| Compound | Space group | Method | Result |
|---|---|---|---|
| Nb3Tl2Se6 | R32, rhombohedral | DFT-r2SCAN | net magnetization 0.00 Bohr magnetons per atom |
| BiNiHf | Pmma, orthorhombic | r2SCAN, intrinsic part, bands filled at 300 K | spin Hall conductivity σ_SH from the r2SCAN meta-GGA -1 ħ/e S/cm; r2SCAN spin Hall conductivity with spin polarization parallel to the spin current 119 ħ/e S/cm |